Crystal & Space group & Method & Remark & ΔE$_f$ [eV atom⁻¹] \\
\hline
Hf4 S7 Se3 Sn1 & #156 & r2SCAN+D3(BJ) & - & -1.55 \\
Pd2InBi3 & Amm2 & SOGGA & doubtful: it includes the strain energy of another functional's geometry & -0.18 \\